DFT results

According to r²SCAN, R-Nb2O5 has a density of 4.50 g/cm³ and a cohesive energy of 6.75 eV/atom. As measured, Nb2O5 (phase not stated) has a density of 4.47 g/cm³ (given as specific gravity) and a cohesive energy of 6.85 eV per atom (atomization enthalpy at 298 K, from measured heats, thermochemical cycle).